Calculated properties

TM run on MgLaPt (P4/nmm), Ag substituting for Mg, 1 in 8 finished: near-Fermi-level density of states (DOS, window half-width ≈ 0.4 eV) = 0.648 states/eV per atom
DFT (r2SCAN) run on Co8Pt3 (C2/m) finished: formation energy from the elements = -0.09 eV/atom
DFT (r2SCAN) run on ScTi3(001) (Pmmn), t_film = 15.7 Å finished: WF = 3.41 eV
vdW-DF3-opt2 run on pyrite-type PtO2(001), t_film = 4.9 Å finished: WF = 6.71 eV